Computed values

[PET-OMAD-S (machine-learned potential)] α-LiGaO2 in R-3m, No. 166: G_H = 75.29 GPa, E_Hill = 189.5 GPa, elastic constant C11 = 325.9 GPa, elastic constant C12 = 97.94 GPa, elastic constant C13 = 37.58 GPa, elastic constant C33 = 218.4 GPa
[PET-OMAD-S (machine-learned potential)] fluorite-type AuGa2: G_H = 11.71 GPa, E_Hill = 33.59 GPa, elastic constant C11 = 92.97 GPa, elastic constant C12 = 80.07 GPa, elastic constant C44 = 17.45 GPa, ν (Hill average) = 0.434
[DFT (LDA)] cubic Ba3CdO4 in Pm-3m, No. 221: G_H = 39.35 GPa, E_Hill = 103.2 GPa, highest phonon frequency at q = 0 for the cell used in the calculation = 270.7 cm⁻¹, ν (Hill average) = 0.312, longitudinal sound velocity v_l (polycrystalline) = 4.690 km/s, S-wave velocity of the polycrystalline material = 2.452 km/s
[DFT (PBEsol)] orthorhombic TaAs in Fdd2, No. 43: G_H = 105.3 GPa, E_Hill = 267.0 GPa, highest phonon frequency at q = 0 for the cell used in the calculation = 283.6 cm⁻¹, ν (Hill average) = 0.268, longitudinal sound velocity v_l (polycrystalline) = 5.166 km/s, S-wave velocity of the polycrystalline material = 2.909 km/s
[CHGNet 0.3.0 (machine-learned potential)] tetragonal ZrAu2 in I4/mmm, No. 139: G_H = 9.60 GPa, E_Hill = 28.00 GPa, elastic constant C11 = 112.0 GPa, elastic constant C12 = 101.2 GPa, elastic constant C13 = 113.8 GPa, elastic constant C33 = 197.6 GPa
[EAM (force field)] AlWMoNi in F-43m: G_H = 48.27 GPa, E_Hill = 130.3 GPa, elastic constant C11 = 184.6 GPa, elastic constant C12 = 124.1 GPa, elastic constant C44 = 66.01 GPa, ν (Hill average) = 0.349
[DFT (PBE)] rock-salt RbBr, at 3 GPa: G_H = 8.06 GPa, E_Hill = 21.87 GPa, elastic constant C11 = 61.27 GPa, elastic constant C12 = 7.61 GPa, elastic constant C44 = 2.48 GPa [observed: RbBr (Fm-3m) at ambient pressure: shear modulus = 6.5 GPa (298 K, Hill average of single-crystal elastic constants, ultrasonic), Young's modulus = 17 GPa (polycrystal, 298 K), C11 = 31.51 GPa (300 K); RbBr (NaCl type, Fm-3m) at ambient pressure: C12 = 4.8 GPa (single crystal, 298 K); RbBr (cubic, Fm-3m) at ambient pressure: C44 = 3.8 GPa (single crystal, 300 K)]
[PET-OMAD-S (machine-learned potential)] rhombohedral HfTaC in R3m, No. 160: G_H = 38.10 GPa, E_Hill = 106.2 GPa, elastic constant C11 = 292.3 GPa, elastic constant C12 = 118.1 GPa, elastic constant C13 = 98.26 GPa, elastic constant C33 = 294.0 GPa
[DFT (PBEsol)] MgZnO2 in P3m1, +2% biaxial strain in the (0001) plane: G_H = 39.85 GPa, E_Hill = 107.5 GPa, elastic constant C11 = 191.4 GPa, elastic constant C12 = 106.0 GPa, elastic constant C13 = 98.12 GPa
[MACE-MPA-0 (machine-learned potential)] trigonal NiRuAl in P3m1, No. 156: G_H = 86.56 GPa, E_Hill = 227.0 GPa, elastic constant C11 = 333.0 GPa, elastic constant C12 = 142.4 GPa, elastic constant C13 = 122.5 GPa, elastic constant C33 = 365.3 GPa
[PET-OMAD-S (machine-learned potential)] monoclinic ZnCdSe2 in Cm, No. 8: G_H = 19.76 GPa, E_Hill = 52.98 GPa, highest phonon frequency at q = 0 for the cell used in the calculation = 208.5 cm⁻¹, excess enthalpy over a mechanical mixture of P63mc CdSe and P63mc ZnSe = 15.21 meV atom⁻¹, ν (Hill average) = 0.341, longitudinal sound velocity v_l (polycrystalline) = 3.841 km/s
[DFT (PBEsol)] zinc-blende GaAs in F-43m, No. 216: G_H = 42.96 GPa, E_Hill = 106.9 GPa, elastic constant C11 = 109.6 GPa, elastic constant C12 = 49.78 GPa, elastic constant C44 = 54.73 GPa [observed: shear modulus = 46.6 GPa, Young's modulus = 120 GPa (zincblende), C11 = 118.77 GPa (β-ZnS type, single crystal, 298 K), C12 = 53.8 GPa (zinc blende, 300 K), C44 = 59.4 GPa (zinc blende)]
[DFT (PBEsol)] SrGaSnH in P3m1: G_H = 33.88 GPa, E_Hill = 80.95 GPa, elastic constant C11 = 117.7 GPa, elastic constant C12 = 29.60 GPa, elastic constant C13 = 20.20 GPa
[DFT (PBEsol)] rhombohedral AlBN2 in R3m, No. 160: G_H = 141.5 GPa, E_Hill = 357.9 GPa, elastic constant C11 = 435.1 GPa, elastic constant C12 = 174.6 GPa, elastic constant C13 = 100.6 GPa
[DFT (PBEsol)] B1 NaH, at 6 GPa: G_H = 28.67 GPa, E_Hill = 70.89 GPa, elastic constant C11 = 91.88 GPa, elastic constant C12 = 21.26 GPa, elastic constant C44 = 24.93 GPa
[PET-OMAD-S (machine-learned potential)] xenotime-type LuAsO4: G_H = 55.24 GPa, E_Hill = 143.4 GPa, elastic constant C11 = 187.6 GPa, elastic constant C12 = 54.35 GPa, elastic constant C13 = 76.43 GPa, elastic constant C33 = 312.2 GPa
[PET-OMAD-S (machine-learned potential)] geikielite (MgTiO3) in R-3, No. 148: G_H = 87.32 GPa, E_Hill = 223.3 GPa, elastic constant C11 = 320.8 GPa, elastic constant C12 = 140.4 GPa, elastic constant C13 = 90.26 GPa, elastic constant C33 = 253.6 GPa
[DFT (PBEsol)] beta-cristobalite SiO2 in I-42d, No. 122: G_H = 29.29 GPa, E_Hill = 62.01 GPa, total energy with respect to the rutile-type structure = -62.66 meV atom⁻¹, ν (Hill average) = 0.059, longitudinal sound velocity v_l (polycrystalline) = 5.331 km/s [observed: SiO2 (amorphous): longitudinal speed of sound = 5.95 km/s (approximate, in silica optical fiber); SiO2 (amorphous, fused silica): Young's modulus = 72 GPa (fibre); SiO2 (amorphous, glass): shear modulus = 31 GPa; SiO2 (amorphous, vitreous): Poisson's ratio = 0.17 (298 K)]
[DFT (LDA)] zinc-blende ZnS: G_H = 36.99 GPa, E_Hill = 97.28 GPa, elastic constant C11 = 117.4 GPa, elastic constant C12 = 72.68 GPa, elastic constant C44 = 51.83 GPa [observed: shear modulus = 31.2 GPa (β), Young's modulus = 74.5 GPa (Cleartran grade), C11 = 101 GPa (zincblende, single crystal, 298 K), C12 = 65 GPa (cubic, single crystal), C44 = 44.6 GPa (sphalerite, single crystal, 298 K)]
[PET-OMat-S (machine-learned potential)] tetragonal Mo2Al3 in I4/mmm, No. 139: G_H = 69.19 GPa, E_Hill = 178.4 GPa, elastic constant C11 = 191.1 GPa, elastic constant C12 = 128.4 GPa, elastic constant C13 = 91.30 GPa, elastic constant C33 = 266.9 GPa
[PET-OMAD-S (machine-learned potential)] SiC in Imm2: G_H = 113.5 GPa, E_Hill = 282.4 GPa, ν (Hill average) = 0.243, longitudinal sound velocity v_l (polycrystalline) = 10.63 km/s, S-wave velocity of the polycrystalline material = 6.190 km/s, Debye temperature (elastic) = 912.8 K [observed: SiC (alpha, P63mc): shear modulus = 186 GPa (293 K); SiC (phase not stated): longitudinal speed of sound = 11.99 km/s (ceramic, armour-grade tile, density 3.152 g/cm3, ultrasonic), transverse speed of sound = 7.5 km/s (ceramic, 298 K, hot-pressed), Debye temperature = 1200 K (298 K); SiC (α, P63mc): Young's modulus = 490 GPa (single crystal, whisker, tensile modulus along whisker axis), Poisson's ratio = 0.19 (ceramic)]
[PET-OMAD-S (machine-learned potential)] orthorhombic BaPd in Cmcm, No. 63: G_H = 13.90 GPa, E_Hill = 36.60 GPa, ν (Hill average) = 0.317, longitudinal sound velocity v_l (polycrystalline) = 2.731 km/s, S-wave velocity of the polycrystalline material = 1.415 km/s, Debye temperature (elastic) = 153.2 K
[PET-OMAD-S (machine-learned potential)] cubic Hf3TiNi4Sn4 in P-43m, No. 215: G_H = 69.44 GPa, E_Hill = 175.0 GPa, highest phonon frequency at q = 0 for the cell used in the calculation = 239.4 cm⁻¹, excess enthalpy over a mechanical mixture of F-43m HfNiSn and F-43m TiNiSn = 6.544 meV atom⁻¹, ν (Hill average) = 0.260, longitudinal sound velocity v_l (polycrystalline) = 4.644 km/s
[PET-OMAD-S (machine-learned potential)] rhombohedral BaSr2Al3Ge3H3 in R3, No. 146: G_H = 36.11 GPa, E_Hill = 87.10 GPa, highest phonon frequency at q = 0 for the cell used in the calculation = 1211 cm⁻¹, excess enthalpy over a mechanical mixture of P3m1 BaAlGeH and P3m1 SrAlGeH = 2.070 meV atom⁻¹, ν (Hill average) = 0.206, longitudinal sound velocity v_l (polycrystalline) = 4.721 km/s